First-principles data

CoNi2Pt2 [C2/m] by r2SCAN+rVV10 => largest atom-resolved magnetic moment 2.10 μ_B, magnetization 0.80 T, abs((N_↑ − N_↓)/(N_↑ + N_↓)) at E_F 68 %, energy by which FM order is favored over the best competing order 72 meV per magnetic atom